Simulation summary

According to DFT-r2SCAN, the CoNiV₆ (312) surface in Pm3̄ (no spin) has a surface energy of 3.15 J/m2.